Calculated properties

We ran r2SCAN on a neutral missing cobalt atom in CrCo4 (space group C2/m) (in the cobalt-rich limit, using a cell of 30 atoms) (remark: doubtful: the cells may be in different spin or electronic states, so their differences needn't come from the stated change) and found that its E_f is 2.1 eV.

When a neutral Ta interstitial in TaAl (space group P63/mmc) (36-atom cell, Ta-rich) is calculated with PBEsol (remark: doubtful), the E_f is 3.9 eV.

We ran HSE06 on a neutral indium-on-scandium antisite defect (site 3 of 5) in Sc5In2GaN8 (space group Cm) (relative to the pure elements, supercell of 32 atoms) (remark: doubtful: it includes the strain energy of another functional's geometry) and found that its E_f is 4.9 eV.

We ran HSE06 on a neutral missing sulfur atom (next to 2 Pb, 3 Rb and 1 Th) in Rb2ThPbS4 (space group P2/m) (relative to the pure elements, supercell of 32 atoms) (remark: doubtful: it includes the strain energy of another functional's geometry) and found that its E_f is 3.7 eV.

When a neutral missing niobium atom (site 1 of 3) in Nb5Ir4Zn (space group P4/mmm) (relative to the pure elements, supercell of 40 atoms) is calculated with PBEsol, the E_f is 2.6 eV.

We ran PBEsol on a neutral missing lead atom (next to 2 Se and 4 Te) in Pb7S2Se2Te3 (space group P-1) (relative to the pure elements, supercell of 28 atoms) and found that its E_f is 2.0 eV.

We ran PBEsol on the neutral gold self-interstitial in Ba2Au3Sn4As (space group P-4m2) (relative to the pure elements, supercell of 30 atoms) and found that its E_f is 0.5 eV.

We ran MACE-MPA-0 (machine-learned potential) on the neutral selenium self-interstitial in Y4TeSe2 (space group R-3m) (relative to the pure elements, supercell of 28 atoms) and found that its E_f is -3.0 eV.

When a neutral missing selenium atom (site 3 of 4) in SnGeSe4 (space group Pc) (relative to the pure elements, supercell of 36 atoms) is calculated with PBEsol (remark: doubtful: it relaxed to a cell whose proportions differ from the given one's by over 8%), the E_f is 1.0 eV.

When a neutral missing oxygen atom in Lu5Si3O (space group Fmmm) (relative to the pure elements, supercell of 36 atoms) is calculated with r²SCAN+D4, the E_f is 6.5 eV.

We ran mBEEF on a neutral La vacancy (next to 3 P and 3 S) in La8P4S3 (space group C2/m) (30-atom cell, from the pure elements) (remark: doubtful: it includes the strain energy of another functional's geometry) and found that its E_f is 3.7 eV.

We ran r2SCAN on the neutral boron interstitial in LaAg6Al6 (space group C2/m) (relative to the pure elements, supercell of 26 atoms) and found that its E_f is 1.7 eV.

We ran HSE06 on a neutral selenium-on-sulfur antisite defect (next to 1 Cd and 3 Mg) in MgCd4S3Se2 (space group P1) (relative to the pure elements, supercell of 30 atoms) (remark: doubtful: it includes the strain energy of another functional's geometry) and found that its E_f is 0.2 eV.

When the neutral oxygen self-interstitial in SrW4O12 (space group Im-3m) (relative to the pure elements, supercell of 34 atoms) is calculated with PBEsol, the E_f is 4.3 eV.

When a neutral aluminum-on-nickel antisite defect in Rh3NiAl4 (space group P4/mmm) (relative to the pure elements, supercell of 32 atoms) is calculated with BEEF-vdW, the E_f is 1.6 eV.

When a neutral missing iron atom in V6MoFe (space group Pm-3) (relative to the pure elements, supercell of 32 atoms) is calculated with SevenNet-0 (machine-learned potential), the E_f is 2.4 eV.